Simulation summary

rhombohedral Cs2SrCdI6 (R3, no. 146) | r²SCAN+rVV10 | theoretical density 4.13 g cm⁻³ | energy relative to competing phases 82 meV per atom | cohesive energy 2.81 eV per atom